{"formula": "neutral complex [Mo(C6H6O7)(OH)2(H2O)] in water", "case": "distorted octahedral, triplet, ligand bound by 1 alcohol OH and 2 carboxyl O, protonated at carboxyl O and coordinated alcohol O; ligand, in any protonation state: citrate", "xc": "ωB97M-V/SMD//B3LYP-D4 with no outer waters", "Wiberg bond order from Mo to the ligand's carboxyl O": 0.50, "Wiberg bond order from Mo to the ligand's alcohol OH": 0.25, "lowest Wiberg bond order from Mo to hydroxide": 0.87, "highest Wiberg bond order from Mo to hydroxide": 0.91, "Wiberg bond order from Mo to water": 0.31}